Simulation summary

r2SCAN meta-GGA run on HfO₅SiSr (space group C2/c, no. 15) finished: hydrostatic bulk modulus = 119 GPa
r²SCAN+rVV10 run on F₆Ga₂Hf (space group P3̄m1, no. 164) finished: hydrostatic bulk modulus = 17.5 GPa